* pristine (0001) face of the α polymorph of Al2O3, ordered monolayer of the thiol C10H5F17S (R-SH → RS* + H*, R = 1H,1H,2H,2H-perfluorodecyl, H* on a surface anion): r²SCAN+rVV10 on rev-vdW-DF2 geometries (remark: this kind of calculation missed its lab check; at one density or more, a surface atom has sunk, which raises the work function, and another form may be as low) packing density with the lowest energy per molecule (out of 2.04, 2.56 and 3.41) 2.04 molecules/nm²